[DFT (LDA)] Ru2Ir9Co (space group P4/mmm), +2.4% biaxial strain in the (001) plane (remark: doubtful): largest spin moment on one atom = 0.246 μB
[DFT-r2SCAN] ordered HgS0.4Te0.6 (space group I-4m2): lattice constant a = 4.500 Å, lattice constant c = 31.25 Å, density = 7.610 g/cm³, mean distance to the nearest neighbour = 2.704 Å, shortest distance from Te to its first shell of neighbours = 2.815 Å, longest distance from Te to its first shell of neighbours = 2.824 Å
[DFT-r2SCAN] Ca3Cu2O5 (space group Immm), +1% biaxial strain in the (010) plane: lattice constant a = 3.253 Å, lattice constant b = 3.787 Å, lattice constant c = 20.05 Å, density = 4.400 g/cm³, mean distance to the nearest neighbour = 2.063 Å, shortest distance from O to its first shell of neighbours = 1.894 Å
[DFT-r2SCAN] Mg3Zn2STe4 (space group R3m), on the lattice of Cd3Zn2STe4: mean distance to the nearest neighbour = 2.662 Å, mean distance from the Mg site to its 4 nearest neighbours = 2.754 Å